Calculated properties

At the AM05 level, Ge substituting for As in Pd7CuAs2 (I4/mmm) (1 in 6) (remark: doubtful: it includes the strain energy of another functional's geometry) shows a substitution energy of -0.33 eV.
According to GLLB-SC, a 2D sheet of Pt2HfS2Se4 (C2/m, #12) (number of layers: 1) has a hole mass (harmonic mean over directions) of 0.690 m_e.
According to DFT-PBEsol, a NiCo2Fe2(11-20) slab (R3m, #160) (thickness t = 6.2 Å) has a density of states within about 0.2 eV of the Fermi level of 1.204 states/eV per atom, a spin polarisation near the Fermi level of -66.06 % and a largest spin moment on one atom of 2.940 μB.
At the rMS-RPBEl level, the Ge_Al defect (site 1 of 6) in Al6In2As7Sb (P3m1, #156) (1 out of 18) shows a computed gap between filled and empty levels of 0.000 eV.
At the hybrid DFT (HSE06) level, a Sc3Sb2Te(010) slab (C2/m, #12) (thickness t = 12.3 Å) shows a computed band gap of 0.00 eV.
At the PET-OMat-S (machine-learned potential) level, Mo8W (I4/mmm, #139) (remark: without LO-TO splitting) shows a highest zone-center phonon of 255 cm-1.
According to PET-MAD-S 1.6 (machine-learned potential), a GaIn4AsSb4(100) slab (Imm2, #44) (thickness t = 9.0 Å) has a surface energy of 0.48 J/m2.
According to HISS, an AlZnY2(110) slab (Fm-3m, #225) (thickness t = 12.6 Å) (remark: doubtful: it includes the strain energy of another functional's geometry) has a surface energy of 1.27 J/m2.
According to r2SCAN+D3(BJ), the He_i^0 defect in tellurium tetrabromide (C2/c, #15) (supercell of 30 atoms) has a computed widest gap near the Fermi level of 2.458 eV and a computed gap between filled and empty levels of 2.458 eV.
According to hybrid DFT (HSE06), a 2D sheet of Bi4Sb2SeTe8 has an electron affinity of 4.37 eV.
According to r2SCAN+SOC, the Au_i^0 defect in AuTi3C (Pm-3m, #221) (supercell size: 40 atoms, reference: pure elements) has a formation energy of 3.36 eV.
According to DFT (r2SCAN), AlInSc2N4 (P4/mmm, #123) has a formation energy of -1.31 eV/atom.
According to DFT (r2SCAN), the Vac_Na^0 defect in AgNa2Cl3 (I4/mmm, #139) (supercell of 30 atoms) has a mean outward shift of the defect site's first shell of neighbours of 0.125 Å and a largest shift of a host atom of 0.302 Å.
According to HSEsol+SOC, a Rb2TeCl2Br4(101) slab (I4/m, #87) (thickness t = 6.1 Å) has an ionization potential of 6.62 eV.
According to DFT (LDA), NiPd3 (I4/mmm, #139) has a magnetic moment of 0.41 μB/atom.
According to rev-vdW-DF2, AgYMg2 (F-43m, #216) has a density of states within about 0.2 eV of the Fermi level of 0.630 states/eV per atom and a mean Fermi velocity of 4.175 10⁵ m/s.
At the DFT (r2SCAN) level, the Al_Pd^0 defect (12-fold site) in AlPd2Pt (Fmmm, #69) (supercell size: 32 atoms, reference: pure elements) shows a formation energy of -1.31 eV.
At the DFT-PBEsol level, a ZnBeTe2(010) slab (Pna21, #33) (thickness t = 12.4 Å) shows an electron affinity of 3.28 eV.
At the DFT (LDA) level, InBi2SbSTe5 (Pm, #6) (remark: doubtful: it includes the strain energy of another functional's geometry) shows a formation energy of -0.20 eV/atom.
At the optB88-vdW level, Tl substituting for Al (7-fold site) in SrZn2Al5 (Immm) (1 in 20) shows a density of states within about 0.4 eV of the Fermi level of 0.292 states/eV per atom.
According to HSEsol, TaIrSi (Pnma) has a density of states within about 0.4 eV of the Fermi level of 0.172 states/eV per atom.
At the DFT (LDA) level, AlCo3Nb2 (P63/mmc, #194) shows a density of states within about 0.4 eV of the Fermi level of 1.306 states/eV per atom.
At the PBEsol+DMFT level, AuMn4C2As (P-6m2, #187) shows a largest lasting moment of a d shell in the paramagnet of 2.462 μB and a largest instantaneous moment of a d shell of 2.922 μB.
At the hybrid DFT (HSE06) level, Zn2PdMg5 (Fmmm, #69) shows a density of states within about 0.4 eV of the Fermi level of 0.273 states/eV per atom.